Computed values

* In2Ga3As5 [Imm2], +2% biaxial strain in the (001) plane: GW (G0W0 from HSE06) computed minimum direct band gap 0.750 eV; vs lab value: Ga0.6In0.4As (alloy, F-43m): band gap = 0.9 eV (polycrystal, direct, n-type, extrapolated to 0 K, optical absorption)